First-principles data

1. germanium, at 0.5 GPa: PBEsol shear modulus (Hill average) 48.76 GPa, Young's modulus (Hill average) 118.8 GPa, elastic constant C11 118.0 GPa, elastic constant C12 46.48 GPa, elastic constant C44 60.04 GPa, Poisson's ratio (Hill average) 0.218; vs experimental value: Ge (Fd-3m) at ambient pressure: shear modulus = 56.4 GPa (treated as isotropic solid), Young's modulus = 131.7 GPa (298 K), C44 = 67.1 GPa (single crystal, 298 K), Poisson's ratio = 0.27 (298 K); Ge (diamond, Fd-3m) at ambient pressure: C11 = 126 GPa (300 K), C12 = 48.3 GPa (300 K)
2. LiPdAl2 [#225]: PET-OMAD-S (machine-learned potential) shear modulus (Hill average) 45.42 GPa, Young's modulus (Hill average) 118.8 GPa, elastic constant C11 123.4 GPa, elastic constant C12 92.32 GPa, elastic constant C44 89.63 GPa, Poisson's ratio (Hill average) 0.307